{"formula": "Cu4Sc3Si4Y", "sg": "C2/m", "xc": "BEEF-vdW", "average DOS within approximately ±0.4 eV of the Fermi level [states/eV per atom]": 0.439}
{"formula": "AgAuCa6In4", "sg": "I4/mmm", "xc": "HSE06", "average DOS within approximately ±0.4 eV of the Fermi level [states/eV per atom]": 0.439, "ΔE_mix vs. P4/mmm Ca3AgIn2 and P4/mmm Ca3AuIn2 [meV/atom]": 0.461}